DFT results

When Cu3TeS3Cl [R3m] ((10-10) in-plane biaxial strain of -2.4%) is calculated with PBE, the calculated minimum direct energy gap is 0.786 eV. When WMoO6 [Cmm2] (+3% uniaxial strain along [001]) is calculated with PBE (remark: doubtful), the harmonic average of the effective mass of holes over crystal directions is 1.612 m₀. When InGaSe2 [P4/mmm] is calculated with r²SCAN, the E_form is -0.46 eV/atom. We ran HSE06@PBE on In2AlN3 [Cmc2_1] ((100) in-plane biaxial strain of +1.5%) and found that its calculated E_g is 1.53 eV. When AgLaO2 [P63/mmc] is calculated with PBE+D3, the V/N is 19.7 Å^3/atom. We ran GFN1-xTB (tight binding) on Ga5AlN6 [R3] (remark: without LO-TO splitting) and found that its highest Γ-point phonon frequency is 500 1/cm. When Hf2ZrV [Imm2] (ε_biax = +1% in the (001) plane, all other strains zero) is calculated with PBE, the density of states N(E) averaged over approximately E_F ± 0.2 eV is 1.409 states/eV per atom, the mean Fermi speed is 2.178 10⁵ m/s, the spin polarization ratio near the Fermi energy is -35.69 %, the highest spin moment of any atom is 1.564 μB, the elastic strain energy is 2.479 meV per atom and the average in-plane stress (tensile positive) is 1.893 GPa. When MnFe [Pm-3m] is calculated with BLYP, the V/N is 11.6 Å^3/atom.